At the DFT-HSE06 level, the lanthanum–hydrogen complex (La_Hf–H_i) in ordered Hf0.5Zr0.5O2 in Pc (polar orthorhombic phase, Hf and Zr in alternate (001) planes, charge +1, spin 1/2, about C1 symmetry, nucleus: O with 1 O at 2.07 Å, 2 Hf at 2.20 to 2.25 Å and 2 Zr at 2.20 to 2.35 Å, 2.07 Å from the atom with the most spin) (remark: a lower, rearranged state exists) shows a smallest-magnitude principal value of the ¹⁷O hyperfine tensor of -5.10 MHz, a principal component of A(¹⁷O) with the second-largest magnitude of -5.50 MHz, an oxygen-17 hyperfine interaction tensor eigenvalue farthest from zero of -205 MHz and a core-polarisation term of the isotropic ¹⁷O HFCC of 57.2 MHz.

At the r2SCAN+rVV10 level, wurtzite GaN with Zn on 37.5% of the cation sites and W on 12.5% of the cation sites (stress-free, one quasi-random Ga24Zn18W6N48 cell, uniform polarization reversal through the layered hexagonal structure) (remark: an electronic state is unsure) shows a saddle-point volume per cation site of 23.07 Å3 and a lattice parameter ratio c/a of the transition-state structure of 1.421.

According to rev-vdW-DF2//r2SCAN+rVV10, the ligand transfer F* + GeCl4 → Cl* + GeFCl3, which hands Cl to a top Sn atom (originally bonded to 6 F) on SnF4(001) (1.65 nm² cell) (remark: not checked against measurements) has an adsorption energy of the reactant in the initial state, negative when bound of -0.26 eV, a ΔEr from isolated reactants to desorbed products of -0.21 eV, a reaction energy from the separated reactants to the adsorbed products, before desorption of -0.58 eV and a desorption energy of the product molecule of 0.36 eV.

According to DFT-r2SCAN, decohesion at a (0001) layer of molybdenum atoms substituting for ruthenium in hexagonal ruthenium metal in P6_3/mmc (3.95 Mo per nm² or 1 per 4 primitive cells of the plane, neutral cell, cut between atomic planes 2.13 Å apart) has an unrelaxed E_sep (opening δ = 0.25 Å) of 0.472 J/m², an unrelaxed E_sep (opening δ = 0.45 Å) of 1.199 J/m², an unrelaxed E_sep (opening δ = 0.54 Å) of 1.552 J/m², an unrelaxed E_sep (opening δ = 0.65 Å) of 1.982 J/m², an unrelaxed E_sep (opening δ = 0.9 Å) of 2.904 J/m² and an unrelaxed E_sep (opening δ = 1.4 Å) of 4.314 J/m².

According to HSE06 ΔSCF, an Al atom (bonded to 5 O at 1.77 to 1.91 Å; 1.7 Å from the defect's centre; 4.1 Å into the amorphous Al2O3 from the interface) at an O vacancy (charge +2; 2.6 Å into the amorphous Al2O3 from the interface) in a stack of amorphous-Al2O3/β-Ga2O3(-201) stack (remark: atoms' shifts narrowly missed their lab check; one small model of the interface; the glass has partly ordered; includes a wider rearrangement of the stack; the frozen core made Al's shifts 12% off in test molecules) has a defect-induced shift in the Al 2p binding energy of the same atom of 1.18 eV.

According to r2SCAN-D4//ωB97X-D3(BJ), Pt(NH2)(CH3COCHCOCH3) + e⁻ → Pt(NH2)⁺ + CH3COCHCOCH3 + 2 e⁻, gas phase (acac: acetylacetonato) (remark: not checked against measurements) has a thermodynamic threshold (T = 0 K) of 12.28 eV.

At the HISS level, Sn on Zn's site in wurtzite ZnO in P63mc (net spin 0 μB at charge +2 and 1 μB at charge +1) (remark: such barriers missed their lab check, and real ones can be far lower) shows a height of the crossing point above the initial-state minimum in the configuration coordinate diagram, hole capture at q = +1 of 1.16 eV.

According to DFT-r2SCAN, a vanadium substitutional on niobium in cubic niobium monocarbide in Fm-3m (rich limits set by the pure elements or spontaneous vacancies, ignoring other compounds) (remark: not checked against measurements) has a dissolution energy of V from bulk V (Nb-rich) of -0.76 eV and a dissolution energy of V from bulk V (C-rich) of -0.82 eV.

At the LAK on r2SCAN geometries level, an O atom (bonded to 1 Ga and 2 Zn; 2.75 Å from the defect) at an O vacancy holding one H (charge +1; as H on metal; the missing O was bonded to 1 Ga and 3 Zn; nearest metals Ga at 1.7 Å, Zn at 2.0 Å, Zn at 2.3 Å, Zn at 2.4 Å and Zn at 3.4 Å) in amorphous Ga-Zn oxide (Ga:Zn = 1:5) (remark: such values missed their lab check; a learned potential made the glass) shows a ¹⁷O NMR quadrupolar coupling parameter C_Q of 4.59 MHz.

According to r2SCAN+rVV10, orthorhombic antipolar HfO2 (space group No. 61, Pbca) containing lanthanum on 6.25% and niobium on 6.25% of its cation sites (clamped to the polar phase's (001) plane at -2% biaxial strain, in its own lowest orientation, one quasi-random Hf28La2Nb2O64 cell) (remark: not checked against measurements) has a shortest lattice parameter of the pseudocubic cell of 4.957 Å, a middle pseudocubic lattice parameter of 5.152 Å and a maximum pseudocubic lattice parameter of 5.247 Å.

According to RPBE//rev-vdW-DF2, the reaction Cu(hfac)(vtms)(g) + 1/2 CH3CH2OH(g) → Cu(s) + Hhfac(g) + vtms(g) + 1/2 CH3CHO(g) (Hhfac: hexafluoroacetylacetone (enol), hfac: hexafluoroacetylacetonate, vtms: vinyltrimethylsilane, SiC5H12) (remark: this method missed its lab check, putting depositions too far uphill) has a reaction energy without zero-point or thermal corrections of 0.27 eV, a ΔrG at 200 °C, pi = 1 bar for every gas of -0.70 eV, a ΔrG at 300 °C, pi = 1 bar for every gas of -0.88 eV and a ΔrG at 400 °C, pi = 1 bar for every gas of -1.06 eV.

According to rev-vdW-DF2//r2SCAN+rVV10, the removal of one surface atom as SiO(g) on initially clean NiSi(010) (Pnma setting, b the shortest axis) after adsorption of 28.3 O/nm² (1.13 nm² cell) (remark: not checked against measurements; a rebuilt layer, which a real surface needn't reach; an upper bound; r2SCAN+rVV10's magnetism here may be an artefact; the starting surface has a lower form) has an energy of removal at the most favourable site found, using surface ligands where any are needed of 6.07 eV.

At the LAK on r2SCAN geometries level, an O atom (bonded to 1 In and 2 Ga; 2.44 Å from the defect) at an O vacancy holding one H (charge +1; as H on metal; the missing O was bonded to 2 Ga and 1 Zn; nearest metals Ga at 1.7 Å, Ga at 2.2 Å, Zn at 2.7 Å, Ga at 2.9 Å and Ga at 3.5 Å) in amorphous In-Ga-Zn oxide (In:Ga:Zn = 1:4:1) (remark: such values missed their lab check; a learned potential made the glass) shows a ¹⁷O NMR quadrupolar coupling parameter C_Q of 4.56 MHz.

According to DFT-HSE06, the boron–hydrogen complex (B_Ga–H_i) in gallium(III) arsenide (charge 0, spin 1/2, about C3v symmetry, nucleus: Ga with 4 As at 2.45 to 2.46 Å, 10.49 Å from the atom with the most spin, mean of 3 alike) (remark: the isotropic part lacks core polarization) has a smallest-magnitude principal value of the ⁶⁹Ga hyperfine tensor of 5.63 MHz, a middle principal value of A(⁶⁹Ga) by magnitude of 5.88 MHz and a ⁶⁹Ga principal hyperfine coupling constant (largest in magnitude) of 6.19 MHz.

According to ωB97M-V//r2SCAN+rVV10, the reaction B(C2H5)3(g) + H* → B(C2H5)2* + C2H6(g) (exchange with a surface group; the molecule's C atom bonds to the surface group's H atom, and the rest of the molecule stays on the surface) at a surface Ga atom on H-covered (0001) surface of GaN (H on three top atoms in four, 1.05 nm² cell) (remark: not checked against measurements; a lower path may exist) has an activation energy from the adsorbed state of 1.95 eV, a ΔE‡ measured from the infinitely separated reactants of 1.16 eV, a barrier for the back reaction of the adsorbed products of 1.50 eV and an overall activation energy, largest rise from any state to a later one, with desorption included of 1.95 eV.

At the HSE06//r2SCAN+rVV10 level, the removal of one surface atom as SiBr3(g) on originally adsorbate-free Si(111) in the (2×2) adatom/rest-atom reconstruction, with 11.7 Br nm⁻² added by adsorption (1.53 nm² cell) (remark: not checked against measurements; a rebuilt layer, which a real surface needn't reach; an upper bound; this coverage is unstable against its neighbours, or a lower structure was missed) shows an energy of removal at the most favourable site found, using surface ligands where any are needed of 0.57 eV.

At the LAK on r2SCAN geometries level, an In atom (bonded to 6 O; 3.98 Å from the defect) at an O vacancy holding one H (charge -1; as H on metal; the missing O was bonded to 5 Zn; nearest metals Zn at 1.8 Å, Zn at 1.9 Å, Zn at 2.1 Å, Zn at 2.2 Å and Zn at 2.3 Å) in amorphous InZnO_x (In/Zn = 1/2) (remark: such values missed their lab check, which had only other elements; a learned potential made the glass; it may ionize in a larger cell; metals trap two of the electrons, and in HSE06 such forms are almost never as stable as charge +1) shows a ¹¹⁵In nuclear quadrupole coupling constant (C_Q) of 176 MHz.

At the DFT-PBEsol level, the band of the umbrella of CH3 bonded to Ga (mixed with the umbrella of CH3 bonded to two Zn; one mode per cell) at the reacting site after the step AlMe2* → AlMe* + Me* (earlier: AlMe3 monomer dissociates at its bond to Me) on bare a-InGaZnO4 (1.2 nm² cell) (remark: not checked against measurements; one small patch, and a learned potential made the glass; the product may have lower forms) shows a per-cell infrared absorption intensity for light polarized normal to the surface of 1.0 km/mol.

At the DFT-HSE06 level, the beryllium–germanium complex (Be_C–Ge_C) in cubic carbon in Fd-3m (in its lowest form at each charge) shows a ΔEf (q = 0) at a hydrostatic volume change ΔV/V0 = -1.5% of 484 meV, a ΔEf (q = 0) at a hydrostatic volume change ΔV/V0 = +1.5% of -479 meV, a strain-induced change in formation energy of the defect in charge state 0, most favourable orientation, (001) biaxial strain of -2% of 1102 meV, a strain-induced change in formation energy of the defect in charge state 0, most favourable orientation, (001) biaxial strain of +2% of -1158 meV, a formation enthalpy change of the defect in charge state 0 with uniaxial loading along [110] to -1% strain, preferred orientation of 145 meV and a formation enthalpy change of the defect in charge state 0 with uniaxial loading along [110] to +1% strain, preferred orientation of -400 meV.

At the DFT-HSE06 level, the fluorine–vacancy complex (F_O–Va_Si) in zircon-type ZrSiO4 (charge 0, spin 1/2, about Cs symmetry, nucleus: Si with 4 O at 1.62 to 1.64 Å, 3.38 Å from the atom with the most spin) (remark: the isotropic part lacks core polarization) shows a ²⁹Si HFC Axx (principal value of smallest magnitude) of 0.51 MHz, a ²⁹Si A-tensor principal component of second-largest magnitude of -0.57 MHz and a ²⁹Si A-tensor eigenvalue of greatest magnitude of 0.62 MHz.

According to ωB97M-V/SMD//B3LYP-D4, the intermediate in the aqueous oxidation of the Si-Si bond of SiF3-SiH2PH2 (a cluster model of phosphorus-doped silicon) by peracetic acid (3 further explicit waters, etchant at 1 mol/L, multistep oxidation; at this point: adduct) has a Wiberg bond index (WBI) for the Si-Si bond to the departing group of 0.85, an intrinsic atomic orbital (IAO) charge on the Si center of 1.66 e, a leaving-silicon IAO charge of 0.28 e and a Wiberg bond index of the newly formed Si–O bond of 0.50.

At the DFT-r2SCAN level, vacancy-mediated migration of potassium in cubic IrAl in Pm-3m (on Ir's site, paired with a vacancy of Ir) shows a potassium Bader net charge in the minimum-energy state of 0.42 e, a magnetic moment of K in the lowest-energy state of 0 Bohr magnetons, a ground-state relaxation volume of 6.4 Å3, a closest K-Al contact in the lowest-energy structure of 2.66 Å and a closest K-Ir contact in the lowest-energy structure of 2.96 Å.

At the ωB97M-V/SMD//B3LYP-D4 level, the intermediate in the aqueous cleavage of the Si-F bond of Si(OH)3-F by OH⁻ (4 further explicit waters, etchant at 1 mol/L, associative path; at this point: adduct) shows a Wiberg bond index of the Si–F bond to the leaving group of 0.46, an intrinsic atomic orbital (IAO) charge on the Si center of 1.91 e and a leaving-fluorine IAO charge of -0.67 e.

At the r2SCAN+rVV10 level, the reaction O-H* + Ge(OEt)4 → O-Ge(OEt)3* + EtOH (first ligand exchange) on hydroxylated α-Al2O3(0001), with 15.3 bridging OH per nm² (1.37 nm² cell) shows a highest occupied level of the slab relative to the vacuum level before the reaction of -5.56 eV, an E_LUMO − E_vac of the slab before reaction of -0.60 eV, a highest occupied orbital energy E_HOMO of the reacted slab (vacuum level at zero, any gaseous product desorbed) of -5.33 eV and a vacuum-referenced LUMO level of the slab after the step and desorption of any gaseous product of -0.56 eV.